When LaScVAsO8 (I-4m2) is calculated with M11-L, the onset of strong absorption (10 per μm) is 4.131 eV, the reflectance at 589 nm is 12.65 %, the refractive index at 589 nm is 2.104, the extinction coefficient at 589 nm is 0.000, the refractive index at 193 nm is 2.335 and the extinction coefficient at 193 nm is 0.828.
We ran PBEsol on KTlCdSnTe4 (#23) and found that its bulk modulus is 23 GPa.